Computed values

At the DFT-HSE06 level, a neutral missing Ti atom (v_Ti) (next to 5 Al, 7 Cu and 4 Ti) in TiCuAl [Amm2, #38] (36-atom cell) shows a DOS near EF (about ±0.4 eV) of 0.385 states/eV per atom, a spin polarization near EF of -1.85 %, a M_tot per cell of 15.1 μB and a largest local spin magnetic moment μ_spin of 1.294 μB.

At the DFT-PBEsol level, a neutral missing Ga atom (v_Ga) (next to 1 Ga and 1 Pd) in Sr3PdGa3 [P-1, #2] (28-atom cell, from the pure elements) shows a formation energy of 1.0 eV.

At the DFT-r2SCAN level, a neutral Mg antisite on the Pt site (Mg_Pt) in MgPtTe [F-43m, #216] (24-atom cell, from the pure elements) shows a formation energy of 2.7 eV.

At the DFT-r2SCAN level, the (11-20) surface of AlB3N4 [R3m] (6.7 Å film) shows a VBM depth below vacuum of 5.5 eV.

At the PBEsol+DMFT level, a (110)-oriented MnRhCoZn surface [F-43m, #216] (4.1 Å film) shows a max. long-lived d moment (PM state) of 3.866 μB and an instantaneous d-shell moment (maximum over sites) of 3.964 μB.

At the DFT-r2SCAN level, a (001)-oriented ullmannite nickel antimony sulfide surface (8.8 Å film) shows a mean nearest-neighbour (NN) spacing of 2.360 Å, a separation of the film's two opposite outermost atomic planes of 7.527 Å and a shortest interatomic distance d_min of 2.251 Å.

According to DFT-PBEsol, Y5SbBi4 [Immm] has a bulk modulus of 61 GPa.

According to DFT-HSE06, a neutral missing P atom (v_P) (site 4 of 5) in In7P5Sb2 [P1, #1] (28-atom cell) has a theoretical HOMO-LUMO energy gap ΔEHL of 0.000 eV.

According to DFT-HSE06, the (11-20) surface of V3Ru3Ga2 [R3m] (8.4 Å film) has a work function φ of 4.6 eV.

At the DFT-PBEsol level, a neutral missing Nb atom (v_Nb) (site 1 of 2) in Nb3WMo4 [P4/mmm, #123] (32-atom cell) shows a DOS near EF (about ±0.4 eV) of 0.698 states/eV per atom.

At the DFT-r2SCAN level, a (001)-oriented HfTiBi surface [Pnma, #62] (9.1 Å film) shows a DOS near EF (about ±0.2 eV) of 0.925 states/eV per atom.

According to DFT-r2SCAN, La9In3C2 [P-3m1, #164] has a lattice parameter a of 7.326 Å and a unit-cell parameter c of 9.032 Å.

According to DFT-PBEsol, a (11-20)-oriented CsCrVCl6 surface [P312, #149] (9.3 Å film) has a magnetic moment per atom of 0.7 μB per atom.

According to DFT-PBEsol, CoPtCu [P4mm, #99] has a magnetic moment per atom of 0.6 μB per atom.

According to PET-OMat-S (machine-learned potential), the (100) surface of InAlN2 [Pna21] (8.6 Å film) has a specific surface energy of 1.6 J m-2.

At the DFT-PBEsol level, a (010)-oriented Ba2CN2Br2 surface [C2/m, #12] (11.5 Å film) shows a specific surface energy of 0.3 J m-2.